Computed values

gaseous NiCl2(AsH3), name: (arsine)dichloronickel by G0W0@ωB97X-D3(BJ)//ωB97X-D3(BJ) (remark: not checked against measurements) → electron binding energy of occupied level 19, numbered downward from the highest with degenerate levels taken together 14.5 eV, electron binding energy of occupied level 20, numbered downward from the highest with degenerate levels taken together 14.6 eV, electron binding energy of occupied level 21, numbered downward from the highest with degenerate levels taken together 14.7 eV, electron binding energy of occupied level 22, numbered downward from the highest with degenerate levels taken together 14.7 eV, electron binding energy of occupied level 23, numbered downward from the highest with degenerate levels taken together 14.8 eV, electron binding energy of occupied level 24, numbered downward from the highest with degenerate levels taken together 14.9 eV
gaseous LaH(NEtMe)2, name: bis(ethylmethylamido)hydridolanthanum by G0W0@ωB97X-D3(BJ)//ωB97X-D3(BJ) (remark: not checked against measurements) → electron binding energy of occupied level 19, numbered downward from the highest with degenerate levels taken together 24.6 eV, electron binding energy of occupied level 20, numbered downward from the highest with degenerate levels taken together 24.8 eV, electron binding energy of occupied level 21, numbered downward from the highest with degenerate levels taken together 26.9 eV, electron binding energy of occupied level 22, numbered downward from the highest with degenerate levels taken together 27.2 eV
gaseous MoO2(acac)2, name: bis(acetylacetonato)dioxomolybdenum by G0W0@ωB97X-D3(BJ)//ωB97X-D3(BJ) (remark: not checked against measurements) → electron binding energy of occupied level 19, numbered downward from the highest with degenerate levels taken together 15.3 eV, electron binding energy of occupied level 20, numbered downward from the highest with degenerate levels taken together 15.7 eV, electron binding energy of occupied level 21, numbered downward from the highest with degenerate levels taken together 16.5 eV, electron binding energy of occupied level 22, numbered downward from the highest with degenerate levels taken together 17.0 eV, electron binding energy of occupied level 23, numbered downward from the highest with degenerate levels taken together 17.8 eV, electron binding energy of occupied level 24, numbered downward from the highest with degenerate levels taken together 18.5 eV
gaseous Ti(NEt2)4, name: tetrakis(diethylamido)titanium by G0W0@ωB97X-D3(BJ)//ωB97X-D3(BJ) (remark: not checked against measurements) → electron binding energy of occupied level 19, numbered downward from the highest with degenerate levels taken together 18.3 eV, electron binding energy of occupied level 20, numbered downward from the highest with degenerate levels taken together 18.5 eV, electron binding energy of occupied level 21, numbered downward from the highest with degenerate levels taken together 20.0 eV, electron binding energy of occupied level 22, numbered downward from the highest with degenerate levels taken together 20.5 eV, electron binding energy of occupied level 23, numbered downward from the highest with degenerate levels taken together 22.5 eV, electron binding energy of occupied level 24, numbered downward from the highest with degenerate levels taken together 23.9 eV
gaseous TaCl4(OAc), name: (acetato)tetrachlorotantalum by G0W0@ωB97X-D3(BJ)//ωB97X-D3(BJ) (remark: not checked against measurements) → electron binding energy of occupied level 19, numbered downward from the highest with degenerate levels taken together 17.9 eV, electron binding energy of occupied level 20, numbered downward from the highest with degenerate levels taken together 19.6 eV, electron binding energy of occupied level 21, numbered downward from the highest with degenerate levels taken together 24.6 eV, electron binding energy of occupied level 22, numbered downward from the highest with degenerate levels taken together 25.1 eV, electron binding energy of occupied level 23, numbered downward from the highest with degenerate levels taken together 25.3 eV, electron binding energy of occupied level 24, numbered downward from the highest with degenerate levels taken together 31.5 eV
gaseous SiMe2(NiPr2), name: (diisopropylamido)dimethylsilicon by G0W0@ωB97X-D3(BJ)//ωB97X-D3(BJ) (remark: not checked against measurements) → electron binding energy of occupied level 19, numbered downward from the highest with degenerate levels taken together 18.5 eV, electron binding energy of occupied level 20, numbered downward from the highest with degenerate levels taken together 19.8 eV, electron binding energy of occupied level 21, numbered downward from the highest with degenerate levels taken together 22.0 eV, electron binding energy of occupied level 22, numbered downward from the highest with degenerate levels taken together 22.4 eV, electron binding energy of occupied level 23, numbered downward from the highest with degenerate levels taken together 23.3 eV, electron binding energy of occupied level 24, numbered downward from the highest with degenerate levels taken together 24.9 eV
gaseous Ru(allyl)(CO), name: (allyl)(carbonyl)ruthenium by G0W0@ωB97X-D3(BJ)//ωB97X-D3(BJ) (remark: not checked against measurements) → electron binding energy of occupied level 19, numbered downward from the highest with degenerate levels taken together 25.2 eV, electron binding energy of occupied level 20, numbered downward from the highest with degenerate levels taken together 33.6 eV
gaseous RhCp(py), name: (cyclopentadienyl)(pyridine)rhodium by G0W0@ωB97X-D3(BJ)//ωB97X-D3(BJ) (remark: not checked against measurements) → electron binding energy of occupied level 19, numbered downward from the highest with degenerate levels taken together 19.6 eV, electron binding energy of occupied level 20, numbered downward from the highest with degenerate levels taken together 20.1 eV, electron binding energy of occupied level 21, numbered downward from the highest with degenerate levels taken together 22.6 eV, electron binding energy of occupied level 22, numbered downward from the highest with degenerate levels taken together 23.3 eV, electron binding energy of occupied level 23, numbered downward from the highest with degenerate levels taken together 25.1 eV, electron binding energy of occupied level 24, numbered downward from the highest with degenerate levels taken together 27.1 eV
gaseous Ir(acac), name: (acetylacetonato)iridium by G0W0@ωB97X-D3(BJ)//ωB97X-D3(BJ) (remark: not checked against measurements) → electron binding energy of occupied level 19, numbered downward from the highest with degenerate levels taken together 19.7 eV, electron binding energy of occupied level 20, numbered downward from the highest with degenerate levels taken together 22.8 eV, electron binding energy of occupied level 21, numbered downward from the highest with degenerate levels taken together 24.1 eV, electron binding energy of occupied level 22, numbered downward from the highest with degenerate levels taken together 24.9 eV, electron binding energy of occupied level 23, numbered downward from the highest with degenerate levels taken together 32.0 eV
gaseous NiCl2(NH3), name: amminedichloronickel by G0W0@ωB97X-D3(BJ)//ωB97X-D3(BJ) (remark: not checked against measurements) → electron binding energy of occupied level 19, numbered downward from the highest with degenerate levels taken together 14.8 eV, electron binding energy of occupied level 20, numbered downward from the highest with degenerate levels taken together 15.6 eV, electron binding energy of occupied level 21, numbered downward from the highest with degenerate levels taken together 18.9 eV, electron binding energy of occupied level 22, numbered downward from the highest with degenerate levels taken together 23.8 eV, electron binding energy of occupied level 23, numbered downward from the highest with degenerate levels taken together 24.1 eV, electron binding energy of occupied level 24, numbered downward from the highest with degenerate levels taken together 30.0 eV
gaseous Co(NH2)(cod), name: amido(1,5-cyclooctadiene)cobalt by G0W0@ωB97X-D3(BJ)//ωB97X-D3(BJ) (remark: not checked against measurements) → electron binding energy of occupied level 19, numbered downward from the highest with degenerate levels taken together 12.0 eV, electron binding energy of occupied level 20, numbered downward from the highest with degenerate levels taken together 12.3 eV, electron binding energy of occupied level 21, numbered downward from the highest with degenerate levels taken together 12.5 eV, electron binding energy of occupied level 22, numbered downward from the highest with degenerate levels taken together 12.8 eV, electron binding energy of occupied level 23, numbered downward from the highest with degenerate levels taken together 13.1 eV, electron binding energy of occupied level 24, numbered downward from the highest with degenerate levels taken together 13.1 eV
gaseous Fe(C2H4)(CO)4, name: tetracarbonyl(ethylene)iron by G0W0@ωB97X-D3(BJ)//ωB97X-D3(BJ) (remark: not checked against measurements) → electron binding energy of occupied level 19, numbered downward from the highest with degenerate levels taken together 19.7 eV, electron binding energy of occupied level 20, numbered downward from the highest with degenerate levels taken together 24.2 eV, electron binding energy of occupied level 21, numbered downward from the highest with degenerate levels taken together 34.9 eV
gaseous SiH2F(NsBu2), name: (di-sec-butylamino)fluorosilane by G0W0@ωB97X-D3(BJ)//ωB97X-D3(BJ) → electron binding energy of occupied level 19, numbered downward from the highest with degenerate levels taken together 17.8 eV, electron binding energy of occupied level 20, numbered downward from the highest with degenerate levels taken together 19.1 eV, electron binding energy of occupied level 21, numbered downward from the highest with degenerate levels taken together 19.7 eV
gaseous HiPr-amd, name: N,N'-diisopropylacetamidine by G0W0@ωB97X-D3(BJ)//ωB97X-D3(BJ) (remark: not checked against measurements) → electron binding energy of occupied level 19, numbered downward from the highest with degenerate levels taken together 22.2 eV, electron binding energy of occupied level 20, numbered downward from the highest with degenerate levels taken together 23.2 eV, electron binding energy of occupied level 21, numbered downward from the highest with degenerate levels taken together 23.8 eV, electron binding energy of occupied level 22, numbered downward from the highest with degenerate levels taken together 24.8 eV, electron binding energy of occupied level 23, numbered downward from the highest with degenerate levels taken together 27.0 eV, electron binding energy of occupied level 24, numbered downward from the highest with degenerate levels taken together 29.2 eV
gaseous Ru(acac)2(CO), name: bis(acetylacetonato)(carbonyl)ruthenium by G0W0@ωB97X-D3(BJ)//ωB97X-D3(BJ) (remark: not checked against measurements) → electron binding energy of occupied level 19, numbered downward from the highest with degenerate levels taken together 14.8 eV, electron binding energy of occupied level 20, numbered downward from the highest with degenerate levels taken together 14.9 eV, electron binding energy of occupied level 21, numbered downward from the highest with degenerate levels taken together 15.0 eV, electron binding energy of occupied level 22, numbered downward from the highest with degenerate levels taken together 15.0 eV, electron binding energy of occupied level 23, numbered downward from the highest with degenerate levels taken together 15.3 eV, electron binding energy of occupied level 24, numbered downward from the highest with degenerate levels taken together 16.1 eV
gaseous Fe(OAc)2, name: bis(acetato)iron by G0W0@ωB97X-D3(BJ)//ωB97X-D3(BJ) (remark: not checked against measurements) → electron binding energy of occupied level 19, numbered downward from the highest with degenerate levels taken together 16.4 eV, electron binding energy of occupied level 20, numbered downward from the highest with degenerate levels taken together 16.8 eV, electron binding energy of occupied level 21, numbered downward from the highest with degenerate levels taken together 18.6 eV, electron binding energy of occupied level 22, numbered downward from the highest with degenerate levels taken together 24.4 eV, electron binding energy of occupied level 23, numbered downward from the highest with degenerate levels taken together 30.3 eV, electron binding energy of occupied level 24, numbered downward from the highest with degenerate levels taken together 33.4 eV